Computed values

Task: estimate the r2SCAN result for LiCuAl2 (Fm-3m, #225).
Answer: resistivity at 300 K of a square wire 8 nm wide in r2SCAN 19.1 μΩ cm

Task: estimate the r2SCAN result for AcTeBr (P21/c, #14).
Answer: net magnetic moment 0.00 μB/atom

Q: What does r2SCAN+rVV10, at 0 K, by one route give for Rb6HgS4 (P63mc, #186)?
A: The spontaneous polarisation is 2.0 μC/cm².

Q: What does r2SCAN give for BaIrTlH6 (F-43m, #216)?
A: The density is 6.85 g/cm³, the energy above competing phases is 24 meV/atom and the cohesive energy is 3.24 eV/atom.